Simulation summary

crystal & symmetry & functional & remark & result \\
\hline
Al2SbSe4 & No. 126 & HSE06 & - & calculated smallest direct band-gap energy Eg,dir 2.76 eV; calculated band-gap energy (incl. SOC) 2.52 eV; calculated direct gap Eg,dir with spin-orbit coupling included 2.59 eV \\
CaAsSe3 & No. 14 & HSE06 & - & calculated smallest direct band-gap energy Eg,dir 2.47 eV; calculated band-gap energy (incl. SOC) 2.27 eV \\
LaMnInSe3 & No. 62 & HSE06 & - & calculated smallest direct band-gap energy Eg,dir 2.01 eV \\
FrMgI3 & No. 194 & HSE06 & - & calculated smallest direct band-gap energy Eg,dir 4.18 eV; calculated band-gap energy (incl. SOC) 3.87 eV; calculated direct gap Eg,dir with spin-orbit coupling included 3.89 eV \\
Li4Fe2SiO7 & P-1 & HSE06 & - & calculated smallest direct band-gap energy Eg,dir 3.55 eV \\
YbCmSe3 & Cmcm & HSE06 & - & calculated smallest direct band-gap energy Eg,dir 1.30 eV \\
MgZr4(PO4)6 & No. 7 & HSE06 & - & calculated smallest direct band-gap energy Eg,dir 6.39 eV; calculated band-gap energy (incl. SOC) 6.36 eV \\
CsYCoBr6 & C2 & HSE06 & - & calculated smallest direct band-gap energy Eg,dir 4.13 eV \\
KAgFeCl5 & No. 15 & HSE06 & - & calculated smallest direct band-gap energy Eg,dir 1.81 eV \\
C9H16Cl2NO8Pr & No. 2 & r2SCAN+rVV10 & 4f levels left out & calculated smallest direct band-gap energy Eg,dir 3.38 eV \\
C12H20CoN6O8S2 & No. 12 & HSE06 & - & calculated smallest direct band-gap energy Eg,dir 2.70 eV \\
CsMg4P3 & No. 123 & HSE06 & - & calculated smallest direct band-gap energy Eg,dir 2.11 eV; calculated band-gap energy (incl. SOC) 2.02 eV \\
NdAlH6 & R-3m & HSE06 & 4f levels left out & calculated smallest direct band-gap energy Eg,dir 3.78 eV \\
LaRhF6 & No. 225 & HSE06 & - & calculated smallest direct band-gap energy Eg,dir 4.40 eV; calculated band-gap energy (incl. SOC) 4.28 eV \\
Rb3PrTb2S6 & No. 12 & HSE06 & 4f levels left out & calculated smallest direct band-gap energy Eg,dir 3.50 eV \\
Ca2AcPaP4 & No. 10 & HSE06 & - & calculated smallest direct band-gap energy Eg,dir 0.92 eV; calculated band-gap energy (incl. SOC) 0.70 eV; calculated direct gap Eg,dir with spin-orbit coupling included 0.81 eV \\